At the r2SCAN meta-GGA level, NaBe2(BO3)F2 (space group C2) shows an electron effective mass m* of 0.62 m_0.
According to r2SCAN+rVV10, RbTlS2 (space group I4/mcm) has an electron effective mass m* of 0.40 m_0.
At the r2SCAN meta-GGA level, K4GeO4 (space group P-1) shows an electron effective mass m* of 0.47 m_0.
According to r2SCAN+rVV10, UICl2 (space group Cmcm) has an electron effective mass m* of 1.30 m_0.
According to r2SCAN+rVV10, C24H26N4O4 (space group P-1) has an electron effective mass m* of 16.00 m_0.
At the r2SCAN+rVV10 level, Tl3YCl6 (space group C2) shows an electron effective mass m* of 0.84 m_0.
At the r2SCAN+rVV10 level, CdSn2O2IBr (space group Cm) shows an electron effective mass m* of 0.41 m_0.
At the r2SCAN+rVV10 level, C10H18CaCl2F2N2O4 (space group P21) shows an electron effective mass m* of 10.00 m_0.